HfSi<sub>2</sub>GeO<sub>8</sub> (Cmm2, No. 35) by LMBJ => mean electron effective mass 0.47 m_e